We ran r2SCAN+SOC on a Cu_Au[0] center in PtAu₂Cu₄ [I4/mmm] (28-atom supercell) and found that its DOS within ~0.4 eV of E_F is 0.331 states/eV per atom.

When Ru7Co [P-6m2] is calculated with DFT (PBEsol), the elastic constant C13 is 176.9 GPa, the elastic constant C33 is 649.4 GPa, the elastic constant C44 is 181.4 GPa, the maximum site-projected spin moment is 1.190 μ_B, the isotropic Poisson ratio (VRH) is 0.250 and the longitudinal wave velocity of the polycrystalline aggregate is 6.952 km/s.

We ran rev-vdW-DF2 on a V_Nb[0] center in NbMoSe₂Te₂ [P6̄m2] (24 atoms per supercell, pure elements as reference) and found that its defect formation enthalpy ΔH_f is 4.32 eV.

When a Mg_Mo center in TaMoN [P4/nmm] (1-in-8 replacement) is calculated with DFT (r2SCAN), the substitution energy E_sub is 1.75 eV.